First-principles data

Formula  Case  Functional  Remark  E$_{onset}$ (O K-edge, σ = 0.25 Mb) [eV]  Spectral centroid E$_c$ of the oxygen K-edge absorption in the range 528 to 548 eV [eV]  E$_{peak}$ (O K-edge XAS, peak 1 of 5) [eV]  O K-edge absorption peak energy (2nd of 5 peaks) [eV]  Photon energy at the 3rd of 5 O K-edge absorption maxima [eV]  O K-edge XANES peak energy (peak 4 of 5) [eV]
low-density a-InGaZnO$_4$ model with ρ = 5.53 g·cm⁻³  O atom (neighbours Zn at 1.84 Å (which has 4 O), Zn at 1.87 Å (4 O), In at 2.11 Å (5 O)), non-defective cell, melt-quench realization 3, spectrum broadened by 1 eV, photon energies calibrated using the experimental ZnO peak  LAK with a full core hole on r²SCAN geometries  such values missed their lab check; a learned potential made the glass  531.38  538.64  533.1  536.6  538.8  544.4